Computed values

compound  symmetry  system  functional  remark  result  lab value
TiNi2Si6  C2/m  -  PBEsol  -  density of states within about 0.4 eV of the Fermi energy 0.427 states/eV per atom  -
Hf3TaSe8  P-3m1  neutral Ta antisite on the Hf site (TaHf) (site 2 of 2), 36-site supercell, all Δμ = 0 relative to the elemental phases  LDA  doubtful: it includes the strain energy of another functional's geometry  defect formation enthalpy ΔH_f 1.97 eV  -
Sr2UCu2S5  C2/m  -  PBEsol  -  cell parameter a 12.88 Å; b 3.905 Å; cell parameter along the c axis 9.163 Å  -
thallium(I) periodate  I4_1/a  (0 0 1)-oriented surface, 12.6 Å thick layer  HSE06  -  ionization energy 8.32 eV  -
Tl3OAt  P63/mmc  neutral At interstitial, 30-atom cell  DD-r2SCANH  -  calculated occupied-unoccupied gap 0.971 eV; net spin magnetic moment per cell 1 μB; maximum atom-resolved spin moment 0.317 μB  -
CeRu2P2  I4/mmm  neutral vacant Ce site (VCe), supercell size: 25 atoms  LDA  -  net spin magnetic moment per cell 0.003 μB; maximum atom-resolved spin moment 0.001 μB  -
CdZn3SeTe3  R3m  Bi atom occupying a Te lattice site (BiTe) (site 3 of 3), substituted fraction x = 1/12  HSE06  doubtful: it includes the strain energy of another functional's geometry  ΔE_sub 2.28 eV  -
Pt6S7O  R32  -  r2SCAN  doubtful: the cell and its end members may not have kept one structure  excess enthalpy over a mechanical mixture of Pm-3n Pt3O4 and Pm-3n Pt3S4 39.40 meV/atom  -
SrCaCu2P2  P-3m1  -  PBEsol  -  formation energy -0.88 eV/atom  -
CsCl-type MnRh  -  neutral vacant Rh site (VRh), supercell size: 32 atoms  BEEF-vdW  -  density of states within about 0.4 eV of the Fermi energy 0.843 states/eV per atom; spin polarization near E_F 59.48 %; net spin magnetic moment per cell 63.71 μB; maximum atom-resolved spin moment 3.512 μB  -
CoPtNi2SiGe  Imm2  -  HSE06  -  calculated energy gap 0.00 eV  -
WCoNi2  I-4m2  neutral Ni vacancy (site 1 of 2), 32-atom cell, from the pure elements  r2SCAN-L  doubtful: it includes the strain energy of another functional's geometry  defect formation enthalpy ΔH_f 1.50 eV  -
Ta4AlC3 MAX phase  -  F atom occupying a C lattice site (FC) (site 2 of 2), doped with 16.7% fluorine  LDA  -  density of states within about 0.4 eV of the Fermi energy 0.413 states/eV per atom  -
BaCa4Zn  P4/mmm  -  PET-OMAD-S (machine-learned potential)  without LO-TO splitting  highest-frequency Γ mode without LO–TO splitting 168 cm^-1  -
PdAg2  I4/mmm  (0 0 1)-oriented surface, 17.8 Å thick layer  PBEsol  -  density of states within about 0.2 eV of the Fermi energy 0.361 states/eV per atom  -
MnPd10  C2/m  (1 0 0)-oriented surface, 13.4 Å thick layer  vdW-DF2  -  WF 5.31 eV  -
SrY2Ni4Ga2  C2/m  neutral vacant Ni site (VNi) (9-fold site), 27-site supercell, all Δμ = 0 relative to the elemental phases  r2SCAN  -  defect formation enthalpy ΔH_f 1.36 eV  -
K3InBr4  I4/mmm  (1 0 0)-oriented surface, 6.5 Å thick layer  HSE06  -  surface formation energy 0.09 J m⁻²  -
Cu2CdGeS4  I-42m  -  HSE06  -  calculated largest gap near E_F 1.639 eV; calculated occupied-unoccupied gap 1.639 eV  Cu2CdGeS4 (wurtz-stannite, Pmn21): band gap = 2.0 eV (300 K, average or recommended value)
PtNi3O6  R3  Co atom occupying a Ni lattice site (CoNi) (site 3 of 3), substituted fraction x = 1/12  AK13  -  net spin magnetic moment per cell 0.997 μB; maximum atom-resolved spin moment 2.488 μB  -
Rb2Li2ZnCdSe4  C222  -  PBEsol  -  low-frequency dielectric constant 10.7  -
Ag4TeSe5  I4/m  -  PBEsol  -  minimum optical phonon frequency ω_min at the Γ point (imaginary modes negative) 53.59 cm^-1  -
La2Ni2GeAs  P-6m2  -  PBEsol+DMFT  -  largest long-lived d-shell local moment in the paramagnetic state 0.086 μB; maximum instantaneous local moment of a d shell 1.019 μB  -
YbFeGe  C2/m  -  HISS  -  total magnetic moment per atom 0.85 μB/atom  -